Compound  Case  Method  Remark  Result
a-Al2O3 with 7.2 F/nm²  reaction Ru(PhEt)(Et-chd) → Ru(PhEt)* + Et-chd (Ru(PhEt)(Et-chd) = (1-ethyl-1,4-cyclohexadiene)(ethylbenzene)ruthenium), 1.11 nm² cell  r2SCAN+rVV10  crowded by its periodic images; one patch of a glass that a learned potential made; the saddle may be that of another motion; the slab has a lower form  Ru–O separation at the saddle point for the bond that forms 2.91 Å; Ru-C interatomic distance at the TS geometry (min. of 4 bonds broken in the reaction) 3.62 Å; longest ruthenium–carbon distance in the transition state among the 4 such bonds broken in the reaction 5.00 Å; lower bound on the imaginary frequency of the transition state 64 1/cm; ZPE contribution to the energy of the transition state measured from the separated reactants 0.01 eV
clean W(110)  reaction Ru(acac)3 → Ru(acac)2* + acac* (Ru(acac)3 = tris(acetylacetonato)ruthenium), 1.48 nm² cell  r2SCAN+rVV10  a structure isn't fully relaxed  shorter of the two scissile ruthenium–oxygen bond distances at the transition state 2.61 Å; ruthenium–oxygen distance in the transition state for the longer of the two such bonds broken in the reaction 4.18 Å; lower bound on the imaginary frequency of the transition state 278 1/cm; ZPE contribution to the energy of the transition state measured from the separated reactants -0.20 eV
OH-terminated disordered RuO2 layer on Ru(0001) at 3.8 OH/nm², modelling native ruthenium oxide  reaction Ru(chd)(CO)3 → Ru(chd)(CO)2* + CO (Ru(chd)(CO)3 = tricarbonyl(1,3-cyclohexadiene)ruthenium), 1.57 nm² cell  r2SCAN+rVV10  a structure isn't fully relaxed; one patch of a glass that a learned potential made; other bonds change too  Ru–O separation at the saddle point for the bond that forms 1.93 Å; d_TS(Ru–C) of the bond cleaved in the reaction 3.06 Å; lower bound on the imaginary frequency of the transition state 86 1/cm; ZPE contribution to the energy of the transition state measured from the separated reactants -0.01 eV